intermetallic Ta$_{2}$VFe$_{3}$ [#166] by PBEsol -> C$_{13}$ 165.2 GPa, C$_{33}$ 333.3 GPa, C$_{44}$ 80.03 GPa, highest spin magnetic moment among all atomic sites 0.786 μB, Hill-averaged Poisson ratio 0.320, longitudinal wave speed c$_{L}$ in a polycrystal 5.444 km/s